Task: estimate the HSE06 result for the (100) face of TiCaGeO₅ (C2/c) (terminated by O over O and CaTiGeO, from the bulk band edges).
Answer: conduction band minimum below the vacuum level 3.63 eV

Task: estimate the r²SCAN result for the (311) surface of half-Heusler ScPtSb (F-43m) (ending in half a plane of Sc over Sb, from the bulk band edges).
Answer: conduction band minimum below the vacuum level 2.80 eV

Task: estimate the HSE06 result for the (31-1) surface of C6H8MnO4 (C2/c) (ending in H (out of HCO) over O (out of H2O), H, H (out of HC), C (out of HC), 2 H (out of H2O), C, H, CO (out of HCO) and MnHC2, from the bulk band edges).
Answer: conduction band minimum below the vacuum level 1.59 eV

Task: estimate the HSE06 result for the (010) surface of Cu2ZnSiTe2Se2 (Fmm2) (ending in half a plane of Cu2Te2 over ZnSiSe2, from the bulk band edges).
Answer: conduction band minimum below the vacuum level 4.46 eV

Q: What does HSE06 give for the (010) face of ordered Hg₀.₂₅Zn₀.₇₅Te (Pmn2₁) (terminated by Zn₂Te₂ over Te, from the bulk band edges)?
A: The conduction band minimum below the vacuum level is 3.89 eV.

Q: What does r2SCAN+rVV10 give for the (001) face of Al₅AgSe₈ (P-42m) (terminated by a half-occupied layer of Ag over 2 Se, from the bulk band edges)?
A: The conduction band minimum below the vacuum level is 3.53 eV.

Task: estimate the HSE06 result for the (103) face of anti-K2NiF4-type Ca₄P₂O (terminated by a half-occupied layer of Ca over P, from the bulk band edges).
Answer: conduction band minimum below the vacuum level 0.26 eV

Q: What does r2SCAN+rVV10 give for the (110) face of Ca₂Sr₂SbAsO (I4mm) (terminated by a half-occupied layer of Ca over Sr₂SbAsO, from the bulk band edges)?
A: The conduction band minimum below the vacuum level is 1.41 eV.

Q: What does r2SCAN+U+rVV10 give for the (0001) face of W₂Cs₃Cl₉ (P6₃/mmc) (terminated by Cs over 3 Cl, from the bulk band edges)?
A: The conduction band minimum below the vacuum level is 1.79 eV.

Q: What does HSE06 give for the (10-11) surface of SrZn2F6 (P-31m) (ending in F over F and Zn, from the bulk band edges)?
A: The conduction band minimum below the vacuum level is 2.36 eV.

Q: What does HSE06 give for the (0001) face of BiI3-type iron(III) chloride (terminated by 3 Cl over 2 Fe, from the bulk band edges)?
A: The conduction band minimum below the vacuum level is 5.74 eV.

Task: estimate the HSE06 result for the (100) surface of Pb7SnTe8 (Fm-3m) (ending in Pb3SnTe4 over Pb4Te4, from the bulk band edges).
Answer: conduction band minimum below the vacuum level 3.64 eV

Q: What does r2SCAN+rVV10 give for the (100) surface of Cd2Ge2As3P (C2) (ending in half a plane of As over CdGe, from the bulk band edges)?
A: The conduction band minimum below the vacuum level is 4.69 eV.

Task: estimate the r2SCAN+U result for the (100) surface of LaMn2O5 (Pbam) (ending in LaO2 over MnO2, from the bulk band edges).
Answer: conduction band minimum below the vacuum level 3.37 eV

Q: What does r2SCAN+rVV10 give for the (0001) face of hexagonal indium zinc sulfide (P-3m1) (terminated by S over In, from the bulk band edges)?
A: The conduction band minimum below the vacuum level is 4.42 eV.

Q: What does r2SCAN+U give for the (110) surface of ZnFeF4 (Cmmm) (ending in F over Fe, from the bulk band edges)?
A: The conduction band minimum below the vacuum level is 3.85 eV.

Task: estimate the r²SCAN result for the (101) surface of Cu2InGaS4 (I-4) (ending in S over Ga, from the bulk band edges).
Answer: conduction band minimum below the vacuum level 4.61 eV

Task: estimate the r²SCAN result for the (001) face of La₂CuO₄ (lanthanum cuprate) (Cmce) (terminated by a half-occupied layer of O over O, from the bulk band edges).
Answer: conduction band minimum below the vacuum level 3.68 eV

Task: estimate the r2SCAN+U result for the (010) face of V₂ScO₆ (Cm) (terminated by V2ScO6 over V2ScO6, from the bulk band edges).
Answer: conduction band minimum below the vacuum level 5.14 eV

Task: estimate the HSE06 result for the (11-20) face of Ni₂SrF₆ (P-31m) (terminated by 2 F over F, from the bulk band edges).
Answer: conduction band minimum below the vacuum level 2.16 eV

Q: What does r²SCAN give for the (0001) face of Nb₆Mg₃O₁₁ (P-3m1) (terminated by a half-occupied layer of Mg over Mg and 3 O, from the bulk band edges)?
A: The conduction band minimum below the vacuum level is 2.83 eV.

Q: What does HSE06 give for the (11-1) face of Ga₂Ag₂Te₃S (C2) (terminated by S over Ga, from the bulk band edges)?
A: The conduction band minimum below the vacuum level is 4.23 eV.

Task: estimate the HSE06 result for the (012) face of MoHf₂O₆ (P-1) (terminated by O over O and Hf₂MoO₂, from the bulk band edges).
Answer: conduction band minimum below the vacuum level 4.55 eV

Task: estimate the r2SCAN+rVV10 result for the (100) face of Ga₂Ca₅Sb₆ (Pbam) (terminated by Ca (out of CaGa) over Ga (out of CaGa) and Sb, from the bulk band edges).
Answer: conduction band minimum below the vacuum level 2.38 eV

Task: estimate the r2SCAN+U result for the (10-11) face of manganese metagermanate ilmenite (terminated by O over Ge, from the bulk band edges).
Answer: conduction band minimum below the vacuum level 4.40 eV

Q: What does r²SCAN give for the (001) face of Sr₂GaTaO₆ (strontium gallium tantalate) (I4/m) (terminated by GaTaO₄ over Sr₂O₂, from the bulk band edges)?
A: The conduction band minimum below the vacuum level is 1.87 eV.

Task: estimate the r²SCAN result for the (11-1) face of ZnCd₅O₆ (C2/m) (terminated by O over 2 Cd, from the bulk band edges).
Answer: conduction band minimum below the vacuum level 5.11 eV

Q: What does HSE06 give for the (10-14) face of ErKTe₂ (R-3m) (terminated by Te over KEr, from the bulk band edges) (remark: 4f levels left out)?
A: The conduction band minimum below the vacuum level is 2.91 eV.

Q: What does r²SCAN give for the (211) face of type-I clathrate silicon (terminated by a half-occupied layer of Si over a half-occupied layer of Si, a half-occupied layer of Si and Si, from the bulk band edges)?
A: The conduction band minimum below the vacuum level is 4.26 eV.
When Si (diamond, Fd-3m) is measured, the electron affinity is 4.1 eV (300 K).

Task: estimate the HSE06 result for the (011) face of BaZn₂B₂O₆ (P2₁2₁2₁) (terminated by Zn over BO₄, from the bulk band edges).
Answer: conduction band minimum below the vacuum level 1.85 eV

Task: estimate the HSE06 result for the (110) face of Al₂Ag₂SeS₃ (C2) (terminated by Ag over S and Ag, from the bulk band edges).
Answer: conduction band minimum below the vacuum level 3.47 eV

Task: estimate the r²SCAN result for the (11-20) surface of Ca4PdO6 (R-3c) (ending in Ca2O2 over Ca, from the bulk band edges).
Answer: conduction band minimum below the vacuum level 2.15 eV